DFT results

crystal & symmetry & system & theory & remark & result & observed \\
\hline
PdNiSi2 & Pmn21, No. 31 & (100) surface, 6.8 Å thick film & DFT (r2SCAN) & - & workfunction 4.7 eV & - \\
Cd2SeTe & P3m1 & (11-20) surface, 4.5 Å film & DFT (LDA) & - & computed Eg 2.4 eV & - \\
AlF3 & Cmcm, No. 63 & Sn_Al (site 1 of 2), sublattice concentration 1/6 & DFT (PBE) & doubtful & largest single-site spin moment (m_max) 0.192 μB & - \\
TaNb2V3N6 & P-6m2 & - & RPBE & doubtful: it includes the strain energy of another functional's geometry & formation energy per atom -0.9 eV/atom & - \\
CaO & - & - & PBE+D4 & doubtful: it includes the strain energy of another functional's geometry & formation energy per atom -3.0 eV/atom & formation enthalpy = -634.92 kJ/mol (lime, 298.15 K) \\
Hf2SSe2Te & P3m1, No. 156 & neutral Hf_i, 24-atom cell, μi = μi(pure element) & PBE+D3(BJ) & - & E_form -1.1 eV & - \\
CoNi4Al5 & P4/mmm & (110) surface, 4.0 Å film & DFT (r2SCAN) & doubtful: it includes the strain energy of another functional's geometry & γ_surf 2.0 J/m² & - \\
H-phase Ti2CS & - & - & DFT (LDA) & - & density of states within about 0.4 eV of the Fermi energy 0.313 states/eV per atom & - \\
Si3C & P-4m2, No. 115 & P_Si (next to 4 Si), +1.2% (001) epitaxial strain, dopant fraction 1/24 & GFN1-xTB (tight binding) & - & density of states within about 0.4 eV of the Fermi energy 0.127 states/eV per atom & - \\
hexagonal close-packed Pd & - & (10-10) surface, 18.8 Å thick film & DFT (r2SCAN) & doubtful: it includes the strain energy of another functional's geometry & γ_surf 1.5 J/m² & Pd (fcc, Fm-3m): mean surface energy = 2.1 J/m² \\
LuTaO4 & P2/c, No. 13 & (001) surface, 5.2 Å thick film & DFT (PBE) & - & γ_surf 1.2 J/m² & - \\
Ti3Co3GeSi2 & P-62m, No. 189 & - & PET-OMat-S (machine-learned potential) & - & atomic volume 13 Å^3/atom & - \\
RuAl & - & (110) film, about 11 Å thick & DFT (PBE) & - & density of states within about 0.2 eV of the Fermi energy 0.997 states/eV per atom & - \\
Sb2SeSTe & P2/m, No. 10 & nanosheet, 1 layer thick & DFT (LDA) & - & EA 4.8 eV & - \\
orthorhombic PtSi & Pnma, No. 62 & (100) surface, 8.4 Å thick film & DFT (LDA) & doubtful: it includes the strain energy of another functional's geometry & γ_surf 1.9 J/m² & - \\
2H-WSe2 & P63/mmc, No. 194 & +2.4% biaxial strain in the (0001) plane & GFN1-xTB (tight binding) & - & computed widest band gap in the vicinity of the Fermi level 1.333 eV; computed ε(lowest unoccupied) − ε(highest occupied) 1.333 eV & unstrained WSe2 (layer-type, P63/mmc): band gap = 1.2 eV \\